First-principles data

## ZrO2 (polar orthorhombic Pca2₁) doped with Al on 12.5% of the cation sublattice and charge-balanced by vacancies on 3.12% of O sites, zero pressure, one Zr28Al4O62 SQS
DFT (PBEsol) results
remark: not checked against measurements; the polar phase is strongly distorted
lattice constant a: 5.225 Å
lattice constant b: 5.019 Å
lattice constant c: 5.049 Å

## wurtzite GaN co-doped with Zn (16.7% of cation sites) and Ti (16.7% of cation sites), zero pressure, one Ga32Zn8Ti8N48 SQS
r²SCAN+rVV10 results
remark: not checked against measurements
lattice constant a: 3.209 Å
lattice constant c: 5.182 Å

## ZrO2 (polar orthorhombic Pca2₁) doped with Y on 12.5% of the cation sublattice and charge-balanced by vacancies on 3.12% of O sites, (001) film, biaxial strain ε = +2%, one quasi-random cation arrangement in a Zr28Y4O62 cell
r²SCAN+rVV10 results
remark: not checked against measurements; a more distorted form of the stress-free polar phase is lower
lattice constant a: 5.388 Å
lattice constant b: 5.203 Å
lattice constant c: 5.089 Å

## wurtzite GaN with Sc on 33.3% of the cation sites, stress-free, one quasi-random Ga32Sc16N48 cell
HSE06 hybrid DFT results
lattice constant a: 3.304 Å
lattice constant c: 5.202 Å

## wurtzite AlN co-doped with Ca (33.3% of cation sites) and Ta (16.7% of cation sites), zero pressure, one Al24Ca16Ta8N48 SQS
r2SCAN meta-GGA results
remark: not checked against measurements
lattice constant a: 3.427 Å
lattice constant c: 5.132 Å

## perovskite SrTiO3 with 1 La for Sr and 1 Al for Ti in 4 formula units, lowest arrangement found, (110) film at +2% biaxial strain, space group P1, pseudocubic axes a ≤ b
DFT (PBEsol) results
remark: not checked against measurements; for one orientation of the dopants
lattice constant a: 3.868 Å
lattice constant b: 3.875 Å
lattice constant c: 3.937 Å
volume per formula unit: 58.98 Å³
mean bond angle at the anions that join octahedra: 169.2 degrees
largest deviation of a cell angle from 90°: 2.0 degrees

## planar-constrained hexagonal h-GaN with 16.7% of the cations replaced by Nd, zero pressure, one Ga40Nd8N48 SQS
DFT-LDA results
remark: not checked against measurements
lattice constant a: 3.411 Å
lattice constant c: 4.829 Å

## wurtzite AlN co-doped with Zn (8.33% of cation sites) and Si (8.33% of cation sites), (0001) film, biaxial strain ε = +3%, one quasi-random cation arrangement in an Al40Zn4Si4N48 cell
r2SCAN meta-GGA results
remark: not checked against measurements
lattice constant a: 3.198 Å
lattice constant c: 4.906 Å

## zb-GaN:Zn,Hf with Zn on 8.33% and Hf on 8.33% of cation sites, zero pressure, one Ga40Zn4Hf4N48 SQS
DFT (PBEsol) results
remark: not checked against measurements
lattice constant a: 4.540 Å

## GaN (wurtzite), Sb content 8.33% of cation sites, zero pressure, one Ga44Sb4N48 SQS
DFT-LDA results
remark: not checked against measurements
lattice constant a: 3.192 Å
lattice constant c: 5.205 Å

## layered hexagonal (held flat) GaN with Er on 50% of the cation sites, stress-free, one quasi-random Ga24Er24N48 cell
r2SCAN meta-GGA results
remark: not checked against measurements
lattice constant a: 3.650 Å
lattice constant c: 4.818 Å

## ZrO2 (polar orthorhombic Pca2₁) doped with Mg on 3.12% of the cation sublattice and charge-balanced by vacancies on 1.56% of O sites, (001) film, biaxial strain ε = -1%, one quasi-random cation arrangement in a Zr31MgO63 cell
r²SCAN+rVV10 results
remark: not checked against measurements
lattice constant a: 5.209 Å
lattice constant b: 5.008 Å
lattice constant c: 5.126 Å